Computed values

UB2 [P6/mmm], La substituting for U, 1 in 12
functional: PBEsol+SOC
average DOS within approximately ±0.4 eV of the Fermi level: 1.039 states/eV per atom

Hf2TiMoN2 [Amm2], O substituting for N (next to 4 Hf, 1 Mo and 1 Ti), 1 in 8
functional: hybrid DFT (HSE06)
average DOS within approximately ±0.4 eV of the Fermi level: 0.375 states/eV per atom

hexagonal TaV₃Te₈ [P6̄m2]
functional: HSE06+D3(BJ)
average DOS within approximately ±0.4 eV of the Fermi level: 0.306 states/eV per atom
spin polarisation in the vicinity of the Fermi level: 22.76 %
largest atomic spin magnetic moment: 1.705 Bohr magnetons

Zr4CoNi3 [Pmm2], W substituting for Zr (next to 4 Co and 3 Ni), 1 in 16
functional: r²SCAN+SOC
average DOS within approximately ±0.4 eV of the Fermi level: 0.671 states/eV per atom

SmCuSi [P63/mmc]
functional: hybrid DFT (HSE06)
average DOS within approximately ±0.4 eV of the Fermi level: 0.703 states/eV per atom
spin polarisation in the vicinity of the Fermi level: 70.15 %
largest atomic spin magnetic moment: 5.148 Bohr magnetons

hexagonal Sc₂ZrS₃ [P6₃/mmc], substitutional titanium on the zirconium site, 1 out of 6
functional: DFT-PBEsol
average DOS within approximately ±0.4 eV of the Fermi level: 0.483 states/eV per atom

BaPt2As2 [I4/mmm], Ge substituting for As, 1 in 10
functional: hybrid DFT (HSE06)
average DOS within approximately ±0.4 eV of the Fermi level: 0.370 states/eV per atom

orthorhombic Si₈C₂SnGe₅ [Fmm2]
functional: DFT (r2SCAN)
average DOS within approximately ±0.4 eV of the Fermi level: 0.097 states/eV per atom
energy relative to the composition-weighted average of Si₄CGe₃ and Si₄CSn₃ in their P4̄m2 forms: 17.98 meV/atom

WAl5 [P6322]
functional: LAK
average DOS within approximately ±0.4 eV of the Fermi level: 0.173 states/eV per atom

tetragonal Ba₂Mg₄InGa₃ [P4̄m2], substitutional zinc on the magnesium site (site 2 of 3), 1 out of 16
functional: DFT-PBEsol
average DOS within approximately ±0.4 eV of the Fermi level: 0.621 states/eV per atom

Ba3LaTi4O12 [P4/mmm], Hf substituting for Ba (site 2 of 3), 1 in 6
functional: DFT (r2SCAN)
average DOS within approximately ±0.4 eV of the Fermi level: 0.338 states/eV per atom

triclinic Sr₉YAg₄Zn₂ [P1], near configuration
functional: r²SCAN+SOC
average DOS within approximately ±0.4 eV of the Fermi level: 0.815 states/eV per atom

orthorhombic LaNi₄Si [Cmmm], neutral lanthanum vacancy, simulation box of 36 atoms
functional: optB86b-vdW
average DOS within approximately ±0.4 eV of the Fermi level: 0.666 states/eV per atom

tetragonal TaVW₄ [P4/mmm], neutral tantalum-on-tungsten antisite defect (next to 4 Ta, 1 V and 9 W), simulation box of 24 atoms
functional: hybrid DFT (HSE06)
average DOS within approximately ±0.4 eV of the Fermi level: 0.476 states/eV per atom

rhombohedral Ti₅Al₂N₃ [R3̄m], substitutional hafnium on the titanium site (site 2 of 3), 1 out of 20
functional: HSE12
average DOS within approximately ±0.4 eV of the Fermi level: 0.319 states/eV per atom

orthorhombic Pd₃Bi [Pmma], substitutional silicon on the bismuth site (site 2 of 2), 1 out of 8
functional: r²SCAN+D3(BJ)
average DOS within approximately ±0.4 eV of the Fermi level: 0.512 states/eV per atom